Task: estimate the r2SCAN+rVV10 with HSE06 band edges result for Fm-3m TiC(100) on P4mm PbTiO3(210) (remark: this method failed a lab check: a barrier's change between two metals on one substrate).
Answer: n-SBH 1.26 eV and p-SBH 1.59 eV

Task: estimate the r2SCAN+rVV10 with HSE06 band edges result for P6/mmm TiB2(10-11) on I-4 InPS4(100) (remark: this method failed a lab check: a barrier's change between two metals on one substrate).
Answer: n-SBH 1.66 eV and p-SBH 1.80 eV

Task: estimate the r2SCAN+rVV10 with HSE06 band edges result for Te(10-10) covered by Mo2B(101) (remark: this method failed a lab check: a barrier's change between two metals on one substrate).
Answer: n-SBH 0.33 eV and p-SBH 0.09 eV

Q: What does r2SCAN+rVV10 with HSE06 band edges give for Pm-3m RuAl(110) on R-3m LaSb5O12(10-14) (remark: this method failed a lab check: a barrier's change between two metals on one substrate)?
A: The n-SBH is 1.97 eV and the p-SBH is 2.73 eV.

Task: estimate the r2SCAN+rVV10 with HSE06 band edges result for trigonal La2O3(0001) covered by YRh2(111) (remark: this method failed a lab check: a barrier's change between two metals on one substrate).
Answer: n-SBH 1.51 eV and p-SBH 3.76 eV

Task: estimate the r2SCAN+rVV10 with HSE06 band edges result for KMgH3(110) covered by TiW(110) [bcc (110)] (remark: this method failed a lab check: a barrier's change between two metals on one substrate).
Answer: n-SBH 0.46 eV and p-SBH 3.16 eV

Q: What does r2SCAN+rVV10 with HSE06 band edges give for CuZn(110) on Sr-ended SrSnO3(010) (orthorhombic perovskite structure)?
A: The n-SBH is 0.84 eV.

Task: estimate the r2SCAN+rVV10 with HSE06 band edges result for monolayer WSe2 on Ru(10-11) (remark: this method failed a lab check: a barrier's change between two contacts, against spectra).
Answer: n-SBH 0.887 eV and p-SBH 0.863 eV